[r²SCAN] zincblende InP (space group F-43m, no. 216), S-for-P substitution (SP), charge-state-specific ground-state geometry: relaxation volume for q = +1, EF at the VBM = 2.8 Å³, V_rel (q = +1, EF = CBM) = 16.5 Å³, strain derivative of the defect formation energy, dE_f/dε, for biaxial tension in the (001) plane, q = +1, EF at the VBM = -11 meV/%, rate of change of formation energy with axial tensile strain, stress applied along [110] only, charge +1, electron chemical potential at the valence band maximum = -5 meV/%
[r²SCAN] alpha-GaN, Mn-for-Ga substitution adjacent to a B-for-Ga substitution (MnGa–BGa), charge-state-specific ground-state geometry (remark: not checked against measurements): relaxation volume in charge state 0 = -12.1 Å³, slope of the defect formation energy versus biaxial strain in the (001) plane (tensile positive) for charge state 0 = 215 meV/%, lowest slope of formation energy vs. tensile strain among defect orientations, uniaxial stress along [100], charge 0 = 27 meV/%, strain derivative of the defect formation energy for uniaxial stress along [100] (tensile strain positive), charge state 0, maximum over defect orientations = 99 meV/%
[DD-r2SCAN] monoclinic HfO2 (space group P21/c, no. 14), interstitial Cu atom adjacent to an Al-for-Hf substitution (Cu_{i}–Al_{Hf}), charge-state-specific ground-state geometry (remark: not checked against measurements): relaxation volume for q = +2, EF at the VBM = 0.4 Å³, V_rel (q = +2, EF = CBM) = 2.9 Å³, strain derivative of the defect formation energy, dE_f/dε, for biaxial tension in the (001) plane, q = +2, EF at the VBM = 55 meV/%, rate of change of formation energy with axial tensile strain, stress applied along [100] only, charge +2, electron chemical potential at the valence band maximum = 20 meV/%
[DD-r2SCAN] zincblende GaSb (space group F-43m, no. 216), Sb monovacancy adjacent to a Zn-for-Ga substitution (VSb–ZnGa), charge-state-specific ground-state geometry (remark: not checked against measurements): relaxation volume in charge state 0 = -16.0 Å³, minimum dE_f/dε over defect orientations for biaxial tensile strain in the (001) plane, charge state 0 = 32 meV/%, biaxial strain coefficient of the defect formation energy ((001) plane, tensile positive), highest value over all orientations, charge state 0 = 126 meV/%, lowest slope of formation energy vs. tensile strain among defect orientations, uniaxial stress along [110], charge 0 = 7 meV/%, strain derivative of the defect formation energy for uniaxial stress along [110] (tensile strain positive), charge state 0, maximum over defect orientations = 116 meV/%
[r²SCAN] HfZrO4 (space group Pc), La on Zr's site next to interstitial H, an ordered alloy, in its lowest form at each charge (remark: not checked against measurements): relaxation volume for q = -2, EF at the VBM = 15.7 Å³, V_rel (q = -2, EF = CBM) = 11.5 Å³, strain derivative of the defect formation energy, dE_f/dε, for biaxial tension in the (001) plane, q = -2, EF at the VBM = -180 meV/%, rate of change of formation energy with axial tensile strain, stress applied along [100] only, charge -2, electron chemical potential at the valence band maximum = -20 meV/%
[GGA-PBEsol] cubic BN, interstitial Ga atom (Ga_{i}), in the lowest-lying minimum on its diffusion path (remark: a rival form or path lies close; not checked against measurements): relaxation volume for q = +1, EF at the VBM = 20.6 Å³, V_rel (q = +1, EF = CBM) = 21.0 Å³
[r²SCAN] cubic In2O3, Sn-for-In substitution adjacent to a C-for-O substitution (SnIn–CO), charge-state-specific ground-state geometry (remark: the pair may not be bound; not checked against measurements): relaxation volume for q = +2, EF at the VBM = 5.4 Å³, V_rel (q = +2, EF = CBM) = 16.2 Å³
[r²SCAN] cubic HfN (space group Fm-3m, no. 225), I_{i} migration, kick-out geometry at rest (I replaces N, which is ejected), at the highest saddle point of 3D diffusion, nearest neighbours 4 N + 4 Hf, N and Hf host atoms relaxed off their sites (remark: rough, from a coarse k-mesh): defect relaxation volume = 40.8 Å³
[GGA-PBEsol] cubic Sc2O3 (space group Ia-3), interstitial Ge, in the lowest form on its migration path (remark: not checked against measurements): relaxation volume for q = +4, EF at the VBM = 12.9 Å³, V_rel (q = +4, EF = CBM) = 16.8 Å³
[RPBE] theta-TaN, Ta monovacancy adjacent to a Co-for-Ta substitution (VTa–CoTa), in the lowest-lying minimum on its diffusion path (remark: a rival form or path lies close; not checked against measurements): defect relaxation volume = -6.3 Å³
[HSE06] monoclinic ZrO2 (space group P21/c, no. 14), Nb-for-Zr substitution adjacent to a La-for-Zr substitution (NbZr–LaZr), charge-state-specific ground-state geometry (remark: not checked against measurements): relaxation volume in charge state 0 = 10.0 Å³, slope of the defect formation energy versus biaxial strain in the (001) plane (tensile positive) for charge state 0 = -146 meV/%, slope of defect formation energy vs. axial tensile strain, uniaxial stress in the [100] direction, q = 0 = -52 meV/%
[r²SCAN] ZnTe (space group F-43m), P on Te's site next to interstitial H, in its lowest form at each charge (remark: not checked against measurements): relaxation volume in charge state 0 = -4.8 Å³, slope of the defect formation energy versus biaxial strain in the (001) plane (tensile positive) for charge state 0 = 14 meV/%, lowest slope of formation energy vs. tensile strain among defect orientations, uniaxial stress along [110], charge 0 = -2 meV/%, strain derivative of the defect formation energy for uniaxial stress along [110] (tensile strain positive), charge state 0, maximum over defect orientations = 15 meV/%